Calculated properties

We ran HSE06 on a vacancy of O in monoclinic HfO2 (P21/c) (charge +1, spin 1/2, on the O site with 3 Hf at a mean 2.08 Å, about C1 symmetry, nucleus: Hf with 6 O at 2.03 to 2.22 Å, with the most spin) (remark: hardly checked against measurements for such a metal; the orbital term is left out, and may be large; the isotropic part lacks core polarization) and found that its isotropic ¹⁷⁷Hf hyperfine coupling a is 142 MHz and its axial ¹⁷⁷Hf hyperfine coupling b (A∥ = a + 2b) is 12.4 MHz.